Calculated properties

compound	symmetry	theory	color coordinate L*	a* (CIELAB colour)	colour coordinate b*	CIELAB chroma C*
Ti2ZnGa	Fm-3m	r²SCAN	77	1	6	6
SrY<sub>5</sub>S<sub>6</sub>	C2/m, #12	r²SCAN	86	-5	56	57
europium	Cmme, #67	r²SCAN	81	-3	7	7
TiN	P63/mmc	r²SCAN	81	-4	19	19
CuTi<sub>8</sub>N<sub>4</sub>	C2/m, #12	r²SCAN	76	-1	4	4
CaCu<sub>9</sub>Ag<sub>2</sub>	R-3m, #166	r²SCAN	84	2	5	5
Cu4Zn	C2/m	r²SCAN	88	5	15	16
Ni<sub>4</sub>IrGa<sub>5</sub>	P4/mmm, #123	r²SCAN	72	1	0.00	1
La<sub>4</sub>IrCu	P2<sub>1</sub>/m, #11	r²SCAN	81	0.00	13	13
MnCo<sub>2</sub>InC	P4/mmm, #123	r²SCAN	73	-2	5	6
Ca<sub>2</sub>Al<sub>3</sub>	Fdd2, #43	r²SCAN	84	0.00	6	6
SrPtAl	P2<sub>1</sub>3, #198	r²SCAN	75	-5	4	6